First-principles data

hexagonal CoNiP; DFT (r2SCAN); G-modulus 98 GPa; Young's modulus 258 GPa
Yb2NiCdSn2 in Pmc21; DFT (r2SCAN); G-modulus 37 GPa; Young's modulus 93 GPa
IrMo2O8Sc in No. 12; r²SCAN+U; G-modulus 98 GPa; Young's modulus 259 GPa
CGa2ReW3 in No. 227; DFT (PBEsol); G-modulus 103 GPa; Young's modulus 276 GPa
Ge3Sc2Te in No. 63; DFT (r2SCAN); G-modulus 48 GPa; Young's modulus 117 GPa
B20 PtAl in P213; DFT (r2SCAN); G-modulus 84 GPa; Young's modulus 221 GPa
AgCuS4Sb2 in No. 11; r²SCAN+D4; G-modulus 21 GPa; Young's modulus 55 GPa
Ti4MoB2HTe in I4/mcm; DFT (r2SCAN); G-modulus 127 GPa; Young's modulus 309 GPa
O6Rh3Ru in No. 146; DFT (r2SCAN); G-modulus 101 GPa; Young's modulus 267 GPa
C2O3Sc5 in No. 12; DFT (r2SCAN); G-modulus 140 GPa; Young's modulus 334 GPa
β-Al2Te3; r²SCAN+D4; G-modulus 10 GPa; Young's modulus 25 GPa
LiSr6La2V3O16 in C2/m; r²SCAN+U; G-modulus 76 GPa; Young's modulus 192 GPa
Ni2Tm2Zr in No. 2; DFT (r2SCAN); G-modulus 20 GPa; Young's modulus 55 GPa
Nb4S8Y in No. 194; DFT (r2SCAN); G-modulus 48 GPa; Young's modulus 119 GPa
Ge2SmTh in No. 63; DFT (PBEsol); G-modulus 46 GPa; Young's modulus 116 GPa
CoKO2 in No. 166; r²SCAN+U+rVV10; G-modulus 96 GPa; Young's modulus 238 GPa
Ba12O20Ti in No. 139; DFT (r2SCAN); G-modulus 41 GPa; Young's modulus 106 GPa
Ge2Ir3O10 in No. 65; DFT (r2SCAN); G-modulus 115 GPa; Young's modulus 303 GPa
BGaP2 in No. 122; r²SCAN+rVV10; G-modulus 96 GPa; Young's modulus 228 GPa
pyrochlore Y2Hf2O7 in Fd-3m; DFT (PBEsol); G-modulus 99 GPa; Young's modulus 250 GPa
CY2 electride in No. 166; r²SCAN+rVV10; G-modulus 33 GPa; Young's modulus 86 GPa
CsPd2Te3 in R-3m; r²SCAN+rVV10; G-modulus 13 GPa; Young's modulus 32 GPa
AsLaRh2 in No. 63; r²SCAN+rVV10; G-modulus 53 GPa; Young's modulus 143 GPa
K2Ir3Ge3 in Cmcm; DFT (r2SCAN); G-modulus 23 GPa; Young's modulus 60 GPa